{"formula": "Si(111), with one H on each top Si atom, then modified (added H: 5.2 per nm²)", "case": "recoil ejection of SiH3 from the surface, outward momentum normal to the surface imparted to the entire SiH3 moiety, attached via 1 Si–Si bond with its Si lying 0.55 Å beneath the topmost atom, 1.15 nm² simulation cell, 0 K", "xc": "RPBE on r2SCAN geometries", "remark": "the same calculation in r2SCAN missed its lab check on differences between elements' cohesive energies", "frozen-atom removal energy (to take neutral SiH3 far away with every atom frozen) [eV]": 2.63}